Computed values

| compound | space group | case | theory | remark | result |
|---|---|---|---|---|---|
| five-coordinate site of α-AlF₃(011̄2) | - | reaction Al* + 3 F* + 3 Ga(NMe2)3(g) → Al vacancy + Al(NMe2)3(g) + 3 GaF(NMe2)2(g) at a top Al atom (originally bonded to 5 F), lateral cell area of 1.92 nm² | ωB97M-V//r2SCAN+rVV10 | r2SCAN+rVV10 missed its lab check on which materials etch | overall reaction energy per atom removed 6.45 eV |
| Hf₀.₅Zr₀.₅O₂ (Pca2₁) | - | ε = +3% (biaxial), (001) film, Hf₁₆Zr₁₆O₆₄ SQS supercell, uniform P reversal along the tetragonal-mediated path | r2SCAN+rVV10 | not checked against measurements; the tetragonal structure is no minimum here, so the path may pass by others | spontaneous polarization (half the charge switched along c) 40.9 μC/cm² |
| CH₂CN(ads) → CHCN(ads) + H(ads) on Si-terminated NiSi₂(111) | - | - | r2SCAN+rVV10//rev-vdW-DF2 | the same calculation in rev-vdW-DF2 missed its lab check | activation barrier from the adsorbed reactant 1.27 eV |
| cluster of 6 Ru atoms on freestanding single-layer MoS₂ with one S vacancy per 16 top-layer S sites | - | lowest-energy structure found, unreacted with the surface | rev-vdW-DF2 | the same calculation in r2SCAN+rVV10 missed its lab check; each separated part has a vacancy of its own | binding energy per atom against isolated adatoms (positive if bound) 0.07 eV; energy to detach one atom as an isolated adatom 0.30 eV; energy to split into adsorbed clusters of 3 and 3 atoms 1.45 eV |
| third transition state in the aqueous cleavage of the Si-Si bond of SiH2(OH)-SiH2OH (a cluster model of silicon) by F⁻ | - | 3 further explicit waters, etchant at 1 mol/L, associative path; at this point: H transfer | ωB97M-V/SMD//B3LYP-D4 | - | intrinsic atomic orbital charge on the central Si 1.41 e; intrinsic atomic orbital charge on the leaving Si 0.37 e |
| tetragonal-phase ZrO₂ with space group P42/nmc | - | in-plane cell vectors of the polar phase's (111) plane scaled by +2% biaxial strain, own orientation of lowest energy | DFT-PBEsol | not checked against measurements | mean optical permittivity 5.53 |
| amorphous HfO2 on amorphous InGaZnO4 | - | added F atom (bonded to 2 Hf at 2.06 to 2.26 Å with an angle of 119°; 2.7 Å into the amorphous HfO2 from the interface) at an O vacancy with added 2 F (charge +2; 0.9 Å into the amorphous HfO2 from the interface) in a stack | DFT-HSE06 | one small model of the interface; includes a wider rearrangement of the stack; atoms move off their sites | intrinsic-atomic-orbital (IAO) charge of F (ground state) -0.51 e |
| polar orthorhombic (Pca21) HfO2 with Lu on 6.25% of the cation sites and compensating vacancies on 1.56% of the O sites | - | (001) film at 0% biaxial strain, one quasi-random Hf30Lu2O63 cell | DFT-r2SCAN | not checked against measurements | mean static permittivity (at fixed strain) 21.4; static permittivity normal to the film (at fixed strain) 22.2; mean optical permittivity 4.65; static permittivity along the long axis a (at fixed strain) 18.9; static permittivity along b (at fixed strain) 22.9; static permittivity along the polar axis c (at fixed strain) 22.2 |
| a-InGaZnO₄ surface, OH coverage 6.9 nm⁻² | - | etch step *In + *OH + HF(g) + H2O(g) → *In-F + H2O(g) + H2O(g) (HF turning OH into H2O, with H2O as the proton's relay, with its F going to In), lateral cell area of 1.16 nm² | rev-vdW-DF2//r2SCAN+rVV10 | not checked against measurements; a barrierless path may exist; a higher saddle may lie on the way; one patch of a glass that a learned potential made; the saddle covers only a later part of the step; the saddle covers only part of the step; the surface is metastable, as it has a lower form | reverse barrier (from the adsorbed products) 0.10 eV |
| Si(100)-(2×1) slab fully F-capped at the dimers, one F per dimer atom | - | etch step (*Si)SiF3 + F(g) → *Si• + SiF4(g) (F• breaking the last Si-Si back bond; once the site has reacted with 2 F2), lateral cell area of 1.18 nm² | RPBE//r2SCAN+rVV10 | not checked against measurements | reaction energy (from the separated reactants to the separated products) -5.11 eV |
| amorphous phase of In-Ga-Zn-O with 1:2:1 cation stoichiometry | - | In atom (with a share of the trapped electrons; neighbours O at 2.15, 2.15 and 2.15 Å; nearest metal Ga at 2.67 Å; 2.5 Å from the defect) at interstitial H (charge -1; as a hydroxyl; nearest metals Ga at 2.4 Å, In at 2.5 Å, Ga at 3.0 Å, In at 3.3 Å and Ga at 3.3 Å) | HSE06 on r2SCAN geometries | such values missed their lab check, which had only other elements; a learned potential made the glass; metals trap two of the electrons, and in HSE06 such forms are almost never as stable as charge +1; includes a lasting rearrangement of the glass; the sign means little, as η is near 1 | quadrupole coupling C_Q of ¹¹⁵In -383 MHz; field-gradient asymmetry η 0.93 |
| interstitial B at the Σ7 (321)[-111] symmetric tilt grain boundary in CsCl-type RuAl | - | solute concentration per unit boundary area: 1.0 nm⁻² | DFT-r2SCAN | - | shortest B-Al distance 2.14 Å; shortest B-Ru distance 2.14 Å; Bader charge of the B solute -0.90 e; expansion normal to the boundary, relative to the clean one 0.08 Å |
| Kr + Re system (two neutral atoms in free space) | - | for the lowest-energy unrestricted determinant found | scalar-relativistic r2SCAN | - | net number of unpaired spins (2.4 Å apart) 5; net number of unpaired spins (2.6 Å apart) 5; net number of unpaired spins (2.8 Å apart) 5; net number of unpaired spins (3 Å apart) 5; net number of unpaired spins (3.25 Å apart) 5; net number of unpaired spins (3.5 Å apart) 5 |
| AlCl on Ni(111) | - | simulation cell of 0.85 nm² in the surface plane | RPBE//rev-vdW-DF2 | not checked against measurements; lies above a mixture of thinner and denser layers in rev-vdW-DF2 | mean adsorption energy per adsorbate (negative if bound) (2.4 per nm²) -2.50 eV |
| ZnO (wurtzite), Mg content 50% of cation sites | - | (0001) film biaxially strained by +1%, one Zn₂₄Mg₂₄O₄₈ SQS, P reversal in 48 f.u., lowest path found, path unconstrained | r2SCAN+rVV10 | - | volume per cation site (at the transition state) 23.82 Å³; c/a ratio (at the transition state) 1.559; calculated band gap (at the transition state) 2.42 eV |
| BH₃* + Cl* → BH₂* + HCl* on Ru(0001) | - | - | optB88-vdW//rev-vdW-DF2 | the same calculation in rev-vdW-DF2 missed its lab check; no saddle, and the path may rise further | energy of the proposed path's top above the separately adsorbed reactants 2.10 eV |
| β-SiC | - | tungsten-on-silicon substitution, energetically preferred configuration in each charge state | DD-r2SCAN | not checked against measurements | relaxation volume (charge +2, Fermi level at the valence band top) 5.5 Å³; relaxation volume (charge +2, Fermi level at the conduction band bottom) 4.9 Å³; slope of the formation energy with tensile biaxial strain in the (001) plane (charge +2, Fermi level at the valence band top) -109 meV/%; slope of the formation energy with tensile strain under uniaxial stress along [110] (charge +2, Fermi level at the valence band top) -58 meV/% |
| single Pt atom on Se-deficient freestanding monolayer 1H-WSe₂, one Se atom removed from the top surface | - | adsorption geometry, approach from the underside | r2SCAN+rVV10 | this method missed its lab check | height above the sheet's mid-plane -2.78 Å |
| ScCl | R3̄m, no. 166 | - | rev-vdW-DF2 | open d shells are described poorly without a U | highest phonon frequency, without LO-TO splitting 341 cm-1; zero-point energy 0.032 eV/atom; vibrational entropy at 298 K per mole of formula units 66.1 J/(mol K) |
| clean Mo(110) surface | - | reaction [C8H17S]* + Mo(CO)6 → [C8H17S]Mo(CO)5* + CO at a full inhibitor layer of 1-octanethiol (bound by OctSH → C8H17S* + ½ H2; 5.9 per nm²), less one molecule per cell,, at a gas pressure of 10 Pa, in a 1.54 nm² simulation cell | transition-state theory on rev-vdW-DF2//r2SCAN+rVV10 | not checked against measurements; a structure isn't fully relaxed; from a constrained structure, not a true saddle; the reference layer relaxed to a lower form; with estimated vibrations | Arrhenius activation energy of the reaction from the adsorbed state (250 °C) 3.02 eV; log10 of the rate constant of the reaction from the adsorbed state in s⁻¹ (250 °C) -20.2; log10 of the reaction probability per collision (250 °C) -35.3 |
| Co interstitial in a-Al₂O₃ | - | +2 charge state, average over supercells | PBEsol on r2SCAN geometries | not checked against measurements; a learned potential made the glass; an electronic state is unsure | barrier to migrate 10 Å from its lowest site 2.48 eV |
| β-Si3N4(0001) with 6.0 NH2 and 6.0 NH per nm² | - | band of the bend of NH bonded to two Si (the 2nd highest in wavenumber of 3 such; one mode per cell) at the reacting site after the step N-H* + SiMe3Cl → N-SiMe2Cl* + CH4, 1.5 nm² cell | HSE06-D3(BJ) | such values missed their lab check in r2SCAN+rVV10; the product may have lower forms | harmonic wavenumber 1234 cm-1 |
| scission of chemisorbed SiCl₃CH₃ into adsorbed CH₃ and adsorbed SiCl₃ on CsCl-type RuSi(110) with Ru/Si termination | - | - | rev-vdW-DF2 | this method missed its lab check; DFT didn't follow the whole path; an earlier saddle may be higher; further bonds break past the saddle | activation barrier from the adsorbed reactant 0.70 eV; energy of the transition state relative to the gas-phase reactant 0.23 eV |
| Pt₂Si | I4/mmm, no. 139 | randomly placed Si vacancies, 18% of Si sites, equivalent to 6.1 per 100 total lattice sites | DFT-PBEsol | even the perfect host changes shape in PBEsol, so it may not keep this structure | typical distance from Si to the nearest Si 3.88 Å; typical distance from Si to the nearest Pt 2.40 Å; typical distance from Pt to the nearest Pt 2.73 Å |